Crystal  Space group  Theory  Remark  Result
AlHgSbTe  R3m  PET-OMAD-S+D3(BJ) (machine-learned potential)  -  c44 15.12 GPa; Poisson's ratio ν_H in the Hill approximation 0.345; longitudinal sound velocity v_l (polycrystalline) 3.358 km/s; S-wave velocity of the polycrystalline material 1.633 km/s; Debye temperature Θ_D from the average sound velocity 175.1 K
FeNi₄Pd  F4̄3m  PBEsol  -  c44 106.4 GPa; maximum local spin moment 3.093 Bohr magnetons; Poisson's ratio ν_H in the Hill approximation 0.298; longitudinal sound velocity v_l (polycrystalline) 5.919 km/s; S-wave velocity of the polycrystalline material 3.175 km/s; Debye temperature Θ_D from the average sound velocity 467.2 K
InN₃ScY  P3m1  PET-OMAD-S (machine-learned potential)  -  c44 80.40 GPa; Poisson's ratio ν_H in the Hill approximation 0.266; longitudinal sound velocity v_l (polycrystalline) 6.947 km/s; S-wave velocity of the polycrystalline material 3.924 km/s; Debye temperature Θ_D from the average sound velocity 558.0 K
AuBaSi  P6₃/mmc  PET-OMat-S (machine-learned potential)  -  c44 19.74 GPa; Poisson's ratio ν_H in the Hill approximation 0.333; longitudinal sound velocity v_l (polycrystalline) 3.307 km/s; S-wave velocity of the polycrystalline material 1.656 km/s; Debye temperature Θ_D from the average sound velocity 182.9 K
Al₂CuTi  P4/mmm  EAM (force field)  doubtful: it relaxed to a cell whose proportions differ from the given one's by over 8%  c44 47.16 GPa; Poisson's ratio ν_H in the Hill approximation 0.303; longitudinal sound velocity v_l (polycrystalline) 5.382 km/s; S-wave velocity of the polycrystalline material 2.862 km/s; Debye temperature Θ_D from the average sound velocity 379.4 K
Mn₂OsSn  F4̄3m  HSE06  -  c44 109.7 GPa; maximum local spin moment 4.259 Bohr magnetons; Poisson's ratio ν_H in the Hill approximation 0.369; longitudinal sound velocity v_l (polycrystalline) 4.337 km/s; S-wave velocity of the polycrystalline material 1.977 km/s; Debye temperature Θ_D from the average sound velocity 262.7 K
BiCa₂Li₂Sb  P6̄m2  SG4  -  c44 33.32 GPa; Poisson's ratio ν_H in the Hill approximation 0.178; longitudinal sound velocity v_l (polycrystalline) 4.011 km/s; S-wave velocity of the polycrystalline material 2.511 km/s; Debye temperature Θ_D from the average sound velocity 283.4 K
NbO₄Rb₃  I4/mmm  MACE-MPA-0 (machine-learned potential)  -  c44 25.36 GPa; Poisson's ratio ν_H in the Hill approximation 0.297; longitudinal sound velocity v_l (polycrystalline) 4.885 km/s; S-wave velocity of the polycrystalline material 2.624 km/s; Debye temperature Θ_D from the average sound velocity 327.7 K
CuHfZr  P4/nmm  MACE-MPA-0 (machine-learned potential)  -  c44 67.44 GPa; Poisson's ratio ν_H in the Hill approximation 0.306; longitudinal sound velocity v_l (polycrystalline) 4.225 km/s; S-wave velocity of the polycrystalline material 2.233 km/s; Debye temperature Θ_D from the average sound velocity 277.5 K
AlMoNb₂  P4/mmm  MACE-MPA-0 (machine-learned potential)  -  c44 54.97 GPa; Poisson's ratio ν_H in the Hill approximation 0.329; longitudinal sound velocity v_l (polycrystalline) 5.758 km/s; S-wave velocity of the polycrystalline material 2.906 km/s; Debye temperature Θ_D from the average sound velocity 378.1 K
Cu₃GaSc₂  R3̄m  PET-OMat-S (machine-learned potential)  -  c44 39.83 GPa; Poisson's ratio ν_H in the Hill approximation 0.289; longitudinal sound velocity v_l (polycrystalline) 5.100 km/s; S-wave velocity of the polycrystalline material 2.778 km/s; Debye temperature Θ_D from the average sound velocity 368.9 K
Ag₂AuCo  R3m  MACE-MPA-0 (machine-learned potential)  -  c44 26.95 GPa; Poisson's ratio ν_H in the Hill approximation 0.367; longitudinal sound velocity v_l (polycrystalline) 3.564 km/s; S-wave velocity of the polycrystalline material 1.632 km/s; Debye temperature Θ_D from the average sound velocity 215.5 K
MgO₅Zn₄  I4̄m2  MACE-MPA-0 (machine-learned potential)  -  c44 66.65 GPa; Poisson's ratio ν_H in the Hill approximation 0.348; longitudinal sound velocity v_l (polycrystalline) 6.129 km/s; S-wave velocity of the polycrystalline material 2.962 km/s; Debye temperature Θ_D from the average sound velocity 428.4 K
Li2BaGeO4  I-42m  SevenNet-l3i5 (machine-learned potential)  -  c44 29.83 GPa; Poisson's ratio ν_H in the Hill approximation 0.306; longitudinal sound velocity v_l (polycrystalline) 5.161 km/s; S-wave velocity of the polycrystalline material 2.730 km/s; Debye temperature Θ_D from the average sound velocity 381.2 K
HgInSe  P6̄m2  MACE-MPA-0 (machine-learned potential)  -  c44 2.38 GPa; Poisson's ratio ν_H in the Hill approximation 0.321
AlGaPbSe₄  P4/nbm  B3LYP  -  c44 15.52 GPa; Poisson's ratio ν_H in the Hill approximation 0.294; longitudinal sound velocity v_l (polycrystalline) 3.074 km/s; S-wave velocity of the polycrystalline material 1.660 km/s; Debye temperature Θ_D from the average sound velocity 180.4 K